DFT results

Q: What does DFT-r2SCAN give for m-phase Hf₀.₅Zr₀.₅O₂ (P21/c), Sr dopant at 3.12% of cation sites, O vacancies at 1.56% (charge-compensating) and 3.12% (uncompensated) of O sites (fully relaxed Zr₁₆Hf₁₅SrO₆₁ supercell, one special quasi-random structure) (remark: not checked against measurements)?
A: The shortest pseudocubic lattice parameter is 5.136 Å, the pseudocubic lattice parameter b_pc, with a_pc ≤ b_pc ≤ c_pc is 5.213 Å and the largest pseudocubic lattice parameter is 5.306 Å.

Q: What does optB88-vdW//rev-vdW-DF2 give for Ir(EtCp)(chd) adsorbed on Ir(211) precovered with 7.7 NH per nm² (1.82 nm² cell, chd: 1,3-cyclohexadiene) (remark: the same calculation in rev-vdW-DF2 missed its lab check on clean surfaces; an adsorbate's ring lies on the surface, and has nearly left its metal; it binds differently on the clean surface)?
A: The adsorption energy difference from the bare surface (positive if weaker) is 3.01 eV.

Task: estimate the PBEsol on HSE06 geometries result for the (Liᵢ–Ge_Si) defect complex in alpha-quartz SiO₂ (P3₂21) (charge 0, spin 1/2, about C1 symmetry, nucleus: Si with 4 O at 1.61 to 1.63 Å, 3.3 Å from the atom with the most spin) (remark: this charge is never the stable one).
Answer: Voronoi atomic spin population ρ 0.003 electrons

Q: What does PBEsol on HSE06 geometries give for the (P_Si–F_O) defect complex in zircon-type HfSiO₄ (q = -1, S = 1/2, approximately C1 symmetry) (remark: this charge is never the stable one)?
A: The net spin magnetization summed over all F sites is 0.03 electrons, the net spin magnetization summed over all Hf sites is 0.09 electrons, the net spin magnetization summed over all O sites is 0.38 electrons, the net spin magnetization summed over all P sites is 0.46 electrons and the net spin magnetization summed over all Si sites is 0.04 electrons.